Computed values

DFT (r2SCAN) predicts that orthorhombic CdZnO$_{2}$ [Cmc2$_{1}$] has an elastic constant (C44) of 51.1 GPa, an elastic constant (C55) of 38.5 GPa and an elastic constant (C66) of 12.4 GPa.

r²SCAN+rVV10 predicts that AuSTe<sub>2</sub>Y<sub>4</sub> [No. 10] has an elastic constant (C46) of 20.5 GPa.

DFT (r2SCAN) gives tetragonal Ca$_{3}$La [P4/nmm] an elastic constant (C11) of 41.1 GPa, an elastic constant (C12) of 0.7 GPa, an elastic constant (C13) of 15.0 GPa, an elastic constant (C33) of 26.9 GPa, an elastic constant (C44) of 17.5 GPa and an elastic constant (C66) of 4.6 GPa.

DFT (r2SCAN) predicts that Ti5C4O [Immm] has an elastic constant (C44) of 187 GPa, an elastic constant (C55) of 188 GPa and an elastic constant (C66) of 196 GPa.

DFT (r2SCAN) gives orthorhombic W$_{2}$C [Pbcn] an elastic constant (C11) of 550 GPa, an elastic constant (C12) of 266 GPa, an elastic constant (C13) of 287 GPa, an elastic constant (C22) of 567 GPa, an elastic constant (C23) of 195 GPa and an elastic constant (C33) of 570 GPa.

DFT (r2SCAN) predicts that orthorhombic SrPbSiO$_{4}$ [P2$_{1}$2$_{1}$2$_{1}$] has an elastic constant (C44) of 46.1 GPa, an elastic constant (C55) of 48.1 GPa and an elastic constant (C66) of 40.2 GPa.

DFT (r2SCAN) predicts that monoclinic Mg$_{2}$RhAu$_{6}$ [C2/m] has an elastic constant (C11) of 169 GPa, an elastic constant (C12) of 124 GPa, an elastic constant (C13) of 112 GPa, an elastic constant (C22) of 163 GPa, an elastic constant (C23) of 114 GPa and an elastic constant (C33) of 175 GPa.

DFT (r2SCAN) predicts that orthorhombic CrRuP [Pnma] has an elastic constant (C11) of 277 GPa, an elastic constant (C12) of 108 GPa, an elastic constant (C13) of 116 GPa, an elastic constant (C22) of 331 GPa, an elastic constant (C23) of 134 GPa and an elastic constant (C33) of 403 GPa.

DFT (r2SCAN) predicts that tetragonal Sc$_{4}$AsSe$_{3}$ [I4/mmm] has an elastic constant (C11) of 212 GPa, an elastic constant (C12) of 29.1 GPa, an elastic constant (C13) of 30.8 GPa, an elastic constant (C33) of 186 GPa, an elastic constant (C44) of 36.0 GPa and an elastic constant (C66) of 35.9 GPa.

DFT (r2SCAN) predicts that NbRh3In2 [P4/mmm] has an elastic constant (C11) of 275 GPa, an elastic constant (C12) of 129 GPa, an elastic constant (C13) of 155 GPa, an elastic constant (C33) of 257 GPa, an elastic constant (C44) of 97.4 GPa and an elastic constant (C66) of 67.6 GPa.

r²SCAN+rVV10 gives monoclinic BaSr$_{5}$S$_{6}$ [C2/m] an elastic constant (C46) of 12.4 GPa.

DFT (r2SCAN) predicts that triclinic CuPO$_{3}$F [P-1] has an elastic constant (C24) of -5.6 GPa, an elastic constant (C25) of 5.6 GPa, an elastic constant (C26) of -3.8 GPa, an elastic constant (C34) of -2.2 GPa, an elastic constant (C35) of 3.3 GPa and an elastic constant (C36) of 1.7 GPa.

DFT (r2SCAN) predicts that orthorhombic HoNiSn [Pnma] has an elastic constant (C11) of 160 GPa, an elastic constant (C12) of 47.5 GPa, an elastic constant (C13) of 65.8 GPa, an elastic constant (C22) of 161 GPa, an elastic constant (C23) of 102 GPa and an elastic constant (C33) of 158 GPa.

r²SCAN+U predicts that monoclinic Sr$_{2}$NbMoO$_{6}$ [P2$_{1}$/c] has an elastic constant (C46) of 4.1 GPa.

DFT (r2SCAN) predicts that Y3Pt7Au2 [R-3m] has an elastic constant (C11) of 270 GPa, an elastic constant (C12) of 141 GPa, an elastic constant (C13) of 115 GPa, an elastic constant (C33) of 295 GPa, an elastic constant (C44) of 36.3 GPa and an elastic constant (C14) of 12.5 GPa.

DFT (r2SCAN) gives tetragonal ThOsSi$_{3}$ [I4mm] an elastic constant (C11) of 257 GPa, an elastic constant (C12) of 69.7 GPa, an elastic constant (C13) of 92.8 GPa, an elastic constant (C33) of 249 GPa, an elastic constant (C44) of 65.2 GPa and an elastic constant (C66) of 77.3 GPa.

DFT (r2SCAN) gives monoclinic Mn$_{2}$Pd$_{3}$Sn [C2/m] an elastic constant (C46) of -20.9 GPa.

r²SCAN+rVV10 predicts that monoclinic C$_{14}$H$_{8}$CuN$_{8}$ [Cc] has an elastic constant (C44) of 3.7 GPa, an elastic constant (C55) of 6.1 GPa, an elastic constant (C66) of 1.8 GPa, an elastic constant (C15) of 6.5 GPa, an elastic constant (C25) of -0.4 GPa and an elastic constant (C35) of 1.1 GPa.

DFT (r2SCAN) gives BaMgIn2Ge [Imm2] an elastic constant (C11) of 87.2 GPa, an elastic constant (C12) of 21.9 GPa, an elastic constant (C13) of 29.8 GPa, an elastic constant (C22) of 63.8 GPa, an elastic constant (C23) of 32.1 GPa and an elastic constant (C33) of 70.1 GPa.

DFT (r2SCAN) predicts that TaPd6Zn [P4/mmm] has an elastic constant (C11) of 261 GPa, an elastic constant (C12) of 168 GPa, an elastic constant (C13) of 155 GPa, an elastic constant (C33) of 245 GPa, an elastic constant (C44) of 104 GPa and an elastic constant (C66) of 103 GPa.

DFT (r2SCAN) gives cubic perovskite RbHgF3 [Pm-3m] an elastic constant (C11) of 103 GPa, an elastic constant (C12) of 39.4 GPa and an elastic constant (C44) of 9.9 GPa.

DFT (r2SCAN) predicts that shortite Na$_{2}$Ca$_{2}$(CO$_{3}$)$_{3}$ has an elastic constant (C44) of 35.2 GPa, an elastic constant (C55) of 30.1 GPa and an elastic constant (C66) of 30.3 GPa.

DFT (r2SCAN) gives tetragonal ScZn$_{2}$In [P4/mmm] an elastic constant (C11) of 130 GPa, an elastic constant (C12) of 53.6 GPa, an elastic constant (C13) of 59.0 GPa, an elastic constant (C33) of 115 GPa, an elastic constant (C44) of 57.4 GPa and an elastic constant (C66) of 62.4 GPa.

r²SCAN+rVV10 predicts that rhombohedral SrLaSbTe [R3m] has an elastic constant (C11) of 80.0 GPa, an elastic constant (C12) of 22.9 GPa, an elastic constant (C13) of 30.9 GPa, an elastic constant (C33) of 66.3 GPa, an elastic constant (C44) of 35.5 GPa and an elastic constant (C14) of 12.6 GPa.